{"formula": "diamond-cubic germanium", "sg": "Fd-3m, #227", "case": "Al-vacancy complex (Al(Ge)–V(Ge)), global-minimum configuration found for each charge state", "xc": "HSE06", "change in formation energy at a hydrostatic volume change of -1.5% (charge -2, Fermi level at the valence band top) [meV]": -194, "change in formation energy at a hydrostatic volume change of +1.5% (charge -2, Fermi level at the valence band top) [meV]": 175, "change in formation energy at -2% biaxial strain in the (001) plane in the most favourable orientation (charge -2, Fermi level at the valence band top) [meV]": -658, "change in formation energy at +2% biaxial strain in the (001) plane in the most favourable orientation (charge -2, Fermi level at the valence band top) [meV]": -137, "change in formation energy at -1% strain under uniaxial stress along [110] in the most favourable orientation (charge -2, Fermi level at the valence band top) [meV]": -297, "change in formation energy at +1% strain under uniaxial stress along [110] in the most favourable orientation (charge -2, Fermi level at the valence band top) [meV]": -108}
{"formula": "baddeleyite (zirconium dioxide)", "case": "substitutional vanadium on the Zr site, global-minimum configuration found for each charge state", "xc": "HSE06", "remark": "the supercell may bias an open shell's anisotropy; not checked against measurements", "change in formation energy at a hydrostatic volume change of -1.5% (charge -1, Fermi level at the valence band top) [meV]": -58, "change in formation energy at a hydrostatic volume change of +1.5% (charge -1, Fermi level at the valence band top) [meV]": 78, "change in formation energy at -2% biaxial strain in the (001) plane (charge -1, Fermi level at the valence band top) [meV]": -38, "change in formation energy at +2% biaxial strain in the (001) plane (charge -1, Fermi level at the valence band top) [meV]": 51, "change in formation energy at -1% strain under uniaxial stress along [100] (charge -1, Fermi level at the valence band top) [meV]": 24, "change in formation energy at +1% strain under uniaxial stress along [100] (charge -1, Fermi level at the valence band top) [meV]": -19}
{"formula": "4H-silicon carbide", "case": "Mg-Sc pair (Mg(Si)–Sc(Si)), global-minimum configuration found for each charge state", "xc": "HSE06", "remark": "the spin is unsure; not checked against measurements", "change in formation energy at a hydrostatic volume change of -1.5% (charge +1, Fermi level at the valence band top) [meV]": 367, "change in formation energy at a hydrostatic volume change of +1.5% (charge +1, Fermi level at the valence band top) [meV]": -364, "change in formation energy at -2% biaxial strain in the (001) plane (charge +1, Fermi level at the valence band top) [meV]": 1054, "change in formation energy at +2% biaxial strain in the (001) plane (charge +1, Fermi level at the valence band top) [meV]": -961, "change in formation energy at -1% strain under uniaxial stress along [100] in the most favourable orientation (charge +1, Fermi level at the valence band top) [meV]": 253, "change in formation energy at +1% strain under uniaxial stress along [100] in the most favourable orientation (charge +1, Fermi level at the valence band top) [meV]": -179}
{"formula": "cassiterite (tin dioxide)", "case": "substitutional Pt on the Sn site, global-minimum configuration found for each charge state", "xc": "HSE06", "remark": "the supercell may bias an open shell's anisotropy; not checked against measurements", "change in formation energy at a hydrostatic volume change of -1.5% (charge +1, Fermi level at the valence band top) [meV]": -96, "change in formation energy at a hydrostatic volume change of +1.5% (charge +1, Fermi level at the valence band top) [meV]": 91, "change in formation energy at -2% biaxial strain in the (001) plane (charge +1, Fermi level at the valence band top) [meV]": -236, "change in formation energy at +2% biaxial strain in the (001) plane (charge +1, Fermi level at the valence band top) [meV]": 200, "change in formation energy at -1% strain under uniaxial stress along [100] (charge +1, Fermi level at the valence band top) [meV]": -26, "change in formation energy at +1% strain under uniaxial stress along [100] (charge +1, Fermi level at the valence band top) [meV]": 20}
{"formula": "zinc-blende GaAs", "sg": "F-43m", "case": "As on Ga's site next to Cu on Ga's site, in its lowest form at each charge", "xc": "HSE06", "change in formation energy at a hydrostatic volume change of -1.5% (charge 0) [meV]": -13, "change in formation energy at a hydrostatic volume change of +1.5% (charge 0) [meV]": 11, "change in formation energy at -2% biaxial strain in the (001) plane in the most favourable orientation (charge 0) [meV]": -32, "change in formation energy at +2% biaxial strain in the (001) plane in the most favourable orientation (charge 0) [meV]": 5, "change in formation energy at -1% strain under uniaxial stress along [110] in the most favourable orientation (charge 0) [meV]": -7, "change in formation energy at +1% strain under uniaxial stress along [110] in the most favourable orientation (charge 0) [meV]": 2}
{"formula": "C", "sg": "Fd-3m", "case": "Ge on C's site next to Mg on C's site, in its lowest form at each charge", "xc": "HSE06", "change in formation energy at a hydrostatic volume change of -1.5% (charge 0) [meV]": 767, "change in formation energy at a hydrostatic volume change of +1.5% (charge 0) [meV]": -753, "change in formation energy at -2% biaxial strain in the (001) plane in the most favourable orientation (charge 0) [meV]": 1802, "change in formation energy at +2% biaxial strain in the (001) plane in the most favourable orientation (charge 0) [meV]": -1766, "change in formation energy at -1% strain under uniaxial stress along [110] in the most favourable orientation (charge 0) [meV]": 261, "change in formation energy at +1% strain under uniaxial stress along [110] in the most favourable orientation (charge 0) [meV]": -613}
{"formula": "wurtzite GaN", "sg": "P63mc", "case": "As on N's site next to Fe on Ga's site, in its lowest form at each charge", "xc": "HSE06", "remark": "not checked against measurements", "change in formation energy at a hydrostatic volume change of -1.5% (charge -1, Fermi level at the valence band top) [meV]": 353, "change in formation energy at a hydrostatic volume change of +1.5% (charge -1, Fermi level at the valence band top) [meV]": -346, "change in formation energy at -2% biaxial strain in the (001) plane (charge -1, Fermi level at the valence band top) [meV]": 686, "change in formation energy at +2% biaxial strain in the (001) plane (charge -1, Fermi level at the valence band top) [meV]": -837, "change in formation energy at -1% strain under uniaxial stress along [100] in the most favourable orientation (charge -1, Fermi level at the valence band top) [meV]": 72, "change in formation energy at +1% strain under uniaxial stress along [100] in the most favourable orientation (charge -1, Fermi level at the valence band top) [meV]": -164}